Calculated properties

CoGa2 (Cmcm)
functional: HSE06
calculated band gap: 0.0 eV

Ti4InGeN2 (P-6m2), (11-20) surface, 4.5 Å film
functional: HSE06
calculated band gap: 0.0 eV

ordered MoSe1.75S0.25 (#160), two-dimensional (2D) nanosheet, 2 layers
functional: HSEsol
calculated band gap: 1.8 eV

PtNi8 (#139)
functional: PBEsol+DMFT
calculated band gap: 0.0 eV

La3CoBi (#166)
functional: N12
calculated band gap: 0.0 eV

InSeF (#12), two-dimensional (2D) nanosheet, 1 layer
functional: BEEF-vdW
calculated band gap: 1.9 eV

(10-10)-oriented V3Mo2Cr4 surface (#164), 7.2 Å film
functional: r²SCAN
calculated band gap: 0.0 eV

Mg2ZnCd2HgTe6 (Cm)
functional: GW (G0W0@HSE06)
calculated band gap: 2.1 eV

SrLaAuSTe2 (Cmcm)
functional: HISS+SOC
calculated band gap: 1.5 eV

Fe2Pt4Ni3 (C2/m), (100) surface, 7.8 Å film
functional: PBEsol+DMFT
calculated band gap: 0.0 eV

CsKPdH4 (#119)
functional: HSE06
calculated band gap: 3.7 eV

Ca3Mg2In2, (001) surface slab, about 10 Å thick (on the ordered crystal's own axes), with Sr for the outermost Ca
functional: HSEsol
calculated band gap: 0.0 eV

(001)-oriented Sc3Hf2N4 surface (#12), 20.2 Å film
functional: PBEsol
calculated band gap: 0.0 eV

(110)-oriented Cr3Pd2 surface (#139), 3.9 Å film
functional: r²SCAN
calculated band gap: 0.0 eV

YMoN3 (C2/c), (001) surface, 8.6 Å film
functional: HISS+SOC
calculated band gap: 2.7 eV

CaScCuSe3 (P21/m), (010) surface, 7.7 Å film
functional: HISS
calculated band gap: 2.8 eV